Calculated properties

## ScCu2GaO4 (space group C2/m)
PBEsol results
static permittivity: 12.7

## stishovite (SiO2) (space group P42/mnm)
PBEsol results
static permittivity: 10.6
expt.: SiO2 (amorphous): static permittivity = 3.9 (298 K)

## 2H-copper gallium oxide (space group P63/mmc)
PBE results
static permittivity: 10.6

## SrCdF4 (space group R-3m), at 12 GPa
PBEsol results
static permittivity: 6.2

## zinc-blende ZnS (space group F-43m), -0.75% biaxial strain in the (110) plane
PBEsol results
static permittivity: 8.9
expt.: unstrained ZnS (sphalerite, F-43m): static permittivity = 8.3 (mineral)

## PTO (space group Amm2)
PBEsol results
remark: doubtful
static permittivity: 201.2
expt.: PbTiO3 (P4mm): static permittivity = 200 (ceramic, approximate)

## In2AlN3 (space group I-4m2), on the lattice of Ga2AlN3
PBEsol results
remark: doubtful
static permittivity: 9.4

## Li2PdSe2 (space group Immm)
PBE results
remark: doubtful
static permittivity: 22.1

## tetragonal zirconium dioxide, +2.4% uniaxial strain along [110]
PBEsol results
static permittivity: 70.9
expt.: unstrained ZrO2 (tetragonal, P42/nmc): static permittivity = 26 (ceramic, 298 K, at 100 kHz)

## beta-lead(II) fluoride, +3% shear strain between [110] and [001]
PBE results
static permittivity: 35.6
expt.: unstrained PbF2 (fluorite, Fm-3m): static permittivity = 29 (single crystal, 298 K)

## YInAl2O6 (space group P-3m1), on the lattice of ScInAl2O6
PBEsol results
static permittivity: 10.8

## ScInN2 (space group R-3m)
PBEsol results
static permittivity: 42.6